When a surface Mo atom (bonded to 10 Mo, and to N of the adsorbate; level with the adsorbate-free surface's top heavy atom; one of 2 alike) beside reacted NF3 (split into N (on Mo) and 3 × F (on Mo)) on bare Mo(110) (coverage 0.89 per nm²) is calculated with PBEsol ΔSCF on r2SCAN+rVV10 geometries (remark: its lab check passed, but had no case like this; other products may be lower), the Mo 3d5/2 BE (vs. E_F, one-point calibration to experiment) is 227.88 eV and the Mo 3d5/2 chemical shift referenced to the substrate's own Mo 3d5/2 line is -0.01 eV.